Within r²SCAN, Ni2V2O7 (space group P2_1/c, monoclinic) is found to have a net magnetic moment of 0.0 μB/atom. Within r2SCAN with independent particles and HSE06's gap, at 775 nm, chalcopyrite InGaP2 (space group I-42d) (gap: HSE06, wavelength: 775, thickness: 500) is found to have a refractive index at 775 nm, if that lies below the direct gap of 3.21 and a birefringence at 775 nm, if that lies below the direct gap of 0.018. Within r2SCAN, from the optical spectrum, TmTaGe (space group P4/nmm) is found to have a plasma energy of the free electrons of 3.79 eV. Within r2SCAN0, α-quartz BeF2 (remark: without LO-TO splitting) is found to have a highest zone-center phonon frequency of 900 cm-1.